First-principles data

According to r2SCAN, Ca2V2O7 (Ima2) has a hydrostatic piezoelectric coefficient d_h of 3.3 pC/N, a minimum principal piezoelectric strain coefficient for a field along the polar axis of -6.8 pC/N, a max. piezoelectric shear coefficient d_shear of 30.1 pC/N and a maximum thickness-shear electromechanical coupling coefficient k² of 11.9 %.

According to r2SCAN, Na3PO4 (Pmn21, No. 31) has a hydrostatic piezoelectric coefficient d_h of 0.4 pC/N, a minimum principal piezoelectric strain coefficient for a field along the polar axis of -8.1 pC/N, a max. piezoelectric shear coefficient d_shear of 18.4 pC/N and a maximum thickness-shear electromechanical coupling coefficient k² of 16.8 %.

At the r2SCAN level, LiAl4O5(OH)3 (Pm, No. 6) shows a hydrostatic piezoelectric coefficient d_h of 3.1 pC/N, a max. piezoelectric shear coefficient d_shear of 5.9 pC/N and a maximum thickness-shear electromechanical coupling coefficient k² of 4.5 %.

According to r2SCAN, NaTaO3 (R3c, No. 161) has a hydrostatic piezoelectric coefficient d_h of 13.8 pC/N, a minimum principal piezoelectric strain coefficient for a field along the polar axis of -5.9 pC/N, a max. piezoelectric shear coefficient d_shear of 45.3 pC/N and a maximum thickness-shear electromechanical coupling coefficient k² of 15.5 %.

According to r2SCAN, wurtzite CuCl (P63mc, No. 186) has a hydrostatic piezoelectric coefficient d_h of 1.9 pC/N, a minimum principal piezoelectric strain coefficient for a field along the polar axis of -9.3 pC/N, a max. piezoelectric shear coefficient d_shear of 28.3 pC/N and a maximum thickness-shear electromechanical coupling coefficient k² of 13.8 %.

At the r2SCAN+rVV10 level, Na2SnGeBr6 (R3, No. 146) shows a hydrostatic piezoelectric coefficient d_h of 84.1 pC/N, a minimum principal piezoelectric strain coefficient for a field along the polar axis of 17.1 pC/N, a max. piezoelectric shear coefficient d_shear of 100.6 pC/N and a maximum thickness-shear electromechanical coupling coefficient k² of 30.7 %.

According to r2SCAN, Ca2GaAlO5 (Ima2) has a hydrostatic piezoelectric coefficient d_h of 1.7 pC/N, a minimum principal piezoelectric strain coefficient for a field along the polar axis of -2.9 pC/N, a max. piezoelectric shear coefficient d_shear of 6.4 pC/N and a maximum thickness-shear electromechanical coupling coefficient k² of 2.2 %.

According to r2SCAN, ScAlN2 (Pna21) has a hydrostatic piezoelectric coefficient d_h of 14.2 pC/N, a minimum principal piezoelectric strain coefficient for a field along the polar axis of -19.6 pC/N, a max. piezoelectric shear coefficient d_shear of 51.9 pC/N, a maximum thickness-shear electromechanical coupling coefficient k² of 40.6 % and a clamped-film sensing figure of merit of 18.5 GV/m.